Computed values

At the LDA level, the (100) surface of IrAlO4 (space group Cmmm) (6.2 Å film) shows an electronic density of states near the Fermi level (within about 0.2 eV) of 0.461 states/eV per atom. According to PBEsol, a (100)-oriented monoclinic Ni<sub>7</sub>Fe<sub>5</sub> surface (space group C2/m, no. 12) (15.8 Å thick film) has an electronic density of states near the Fermi level (within about 0.2 eV) of 0.922 states/eV per atom, a spin polarization near the Fermi level of -62.27 % and a largest single-site spin moment (m<sub>max</sub>) of 2.994 Bohr magnetons. According to r2SCAN, a (110)-oriented cubic GaCoRuTa surface (space group F-43m, no. 216) (6.4 Å thick film) has an electronic density of states near the Fermi level (within about 0.2 eV) of 0.525 states/eV per atom, a spin polarization near the Fermi level of -15.06 % and a largest single-site spin moment (m<sub>max</sub>) of 1.280 Bohr magnetons. At the PBEsol level, a (010) film of Zr2ZnAl (about 8 Å thick (on the ordered crystal's own axes)) shows an electronic density of states near the Fermi level (within about 0.2 eV) of 1.273 states/eV per atom. According to HSEsol+SOC, a sheet of ZrTe2 (space group R-3m) (2 layers) has an electronic density of states near the Fermi level (within about 0.2 eV) of 0.181 states/eV per atom. At the PBEsol level, a (110)-oriented cubic AlTiZr<sub>2</sub> surface (space group Fm-3m, no. 225) (7.2 Å thick film) shows an electronic density of states near the Fermi level (within about 0.2 eV) of 1.391 states/eV per atom, a spin polarization near the Fermi level of 4.12 % and a largest single-site spin moment (m<sub>max</sub>) of 1.306 Bohr magnetons. According to PBEsol, cubic caesium hexachloroosmate (Cs<sub>2</sub>OsCl<sub>6</sub>) (space group Fm-3m, no. 225) has an electronic density of states near the Fermi level (within about 0.2 eV) of 0.711 states/eV per atom, a spin polarization near the Fermi level of -99.98 %, a Hill-averaged shear modulus G<sub>H</sub> of 6.26 GPa, a VRH Young's modulus of 16.00 GPa, a C<sub>11</sub> of 18.30 GPa and a C<sub>12</sub> of 8.80 GPa. At the HSE06 level, a (10-10)-oriented hexagonal Zn<sub>3</sub>CuSc<sub>3</sub>Si<sub>2</sub> surface (space group P-62m, no. 189) (11.1 Å thick film) shows an electronic density of states near the Fermi level (within about 0.2 eV) of 0.392 states/eV per atom. At the PBEsol+SOC level, orthorhombic Pd<sub>2</sub>RhFe<sub>3</sub> (space group Cmmm, no. 65) shows an electronic density of states near the Fermi level (within about 0.2 eV) of 0.908 states/eV per atom, a largest single-site spin moment (m<sub>max</sub>) of 2.900 Bohr magnetons and a max. abs. orbital moment on a single atom of 0.070 Bohr magnetons. At the r2SCAN level, hexagonal Fr<sub>3</sub>As (space group P6<sub>3</sub>/mmc, no. 194) shows an electronic density of states near the Fermi level (within about 0.2 eV) of 0.583 states/eV per atom. At the HSE06 level, a (001)-oriented epsilon-InAu<sub>3</sub> surface (15.4 Å thick film) shows an electronic density of states near the Fermi level (within about 0.2 eV) of 0.248 states/eV per atom. At the r2SCAN level, a (010)-oriented orthorhombic Ga<sub>5</sub>Ge surface (space group Cmmm, no. 65) (17.9 Å thick film) shows an electronic density of states near the Fermi level (within about 0.2 eV) of 0.369 states/eV per atom. According to PBEsol, Zr3Sn (space group Pm-3m) has an electronic density of states near the Fermi level (within about 0.2 eV) of 1.262 states/eV per atom and a mean Fermi velocity ⟨v<sub>F</sub>⟩ of 3.127 10⁵ m/s. According to mBEEF, a (010)-oriented orthorhombic CoNb surface (space group Pnma, no. 62) (4.0 Å thick film) has an electronic density of states near the Fermi level (within about 0.2 eV) of 0.994 states/eV per atom. At the r2SCAN+SOC level, the (100) surface of Bi2CuO4 (space group I4/mmm) (7.8 Å film) shows an electronic density of states near the Fermi level (within about 0.2 eV) of 0.347 states/eV per atom. At the PBEsol level, tetragonal RhLaGeO (space group P4/nmm, no. 129) shows an electronic density of states near the Fermi level (within about 0.2 eV) of 0.274 states/eV per atom. According to r2SCAN, the (010) surface of HfZrGe2 (space group Pmc21) (10.7 Å film) has an electronic density of states near the Fermi level (within about 0.2 eV) of 0.678 states/eV per atom. At the vdW-DF3-opt2 level, orthorhombic GaZr<sub>3</sub>N (space group Cmcm, no. 63) shows an electronic density of states near the Fermi level (within about 0.2 eV) of 0.625 states/eV per atom. At the HSE06 level, the (001) surface of YPt2Ge (space group Pnma) (8.3 Å film) (remark: doubtful) shows an electronic density of states near the Fermi level (within about 0.2 eV) of 0.320 states/eV per atom. According to r2SCAN+SOC, a (10-10)-oriented hexagonal AlGa<sub>2</sub>Y<sub>6</sub> surface (space group P-62m, no. 189) (20.2 Å thick film) has an electronic density of states near the Fermi level (within about 0.2 eV) of 1.203 states/eV per atom. At the mBEEF level, the (100) surface of Fe3Ni (space group Immm) (8.6 Å film) shows an electronic density of states near the Fermi level (within about 0.2 eV) of 0.843 states/eV per atom, a spin polarization near the Fermi level of -65.00 % and a largest single-site spin moment (m<sub>max</sub>) of 3.081 Bohr magnetons. At the BEEF-vdW level, a (10-11)-oriented trigonal In<sub>2</sub>Au<sub>5</sub>Sb<sub>2</sub> surface (space group P-3m1, no. 164) (13.7 Å thick film) shows an electronic density of states near the Fermi level (within about 0.2 eV) of 0.448 states/eV per atom. At the BEEF-vdW level, a (001)-oriented tetragonal SnScY surface (space group P4/nmm, no. 129) (8.1 Å thick film) shows an electronic density of states near the Fermi level (within about 0.2 eV) of 0.522 states/eV per atom. At the PBEsol level, a (100)-oriented orthorhombic Ni<sub>2</sub>SrSi surface (space group Pmmn, no. 59) (6.0 Å thick film) shows an electronic density of states near the Fermi level (within about 0.2 eV) of 0.646 states/eV per atom.